Computed values

When a surface Ru atom (bonded to 6 Al and 4 Ru, and to O of the adsorbate; 0.2 Å above the adsorbate-free surface's top heavy atom; one of 2 alike) beside intact adsorbed O2 on clean RuAl(110) (coverage 1.00 per nm²) is calculated with PBEsol ΔSCF on r2SCAN+rVV10 geometries (remark: its lab check passed, but had no case like this; at best metastable, as a reacted form is lower), the XPS chemical shift of Ru 3d5/2 from the substrate component is 0.57 eV.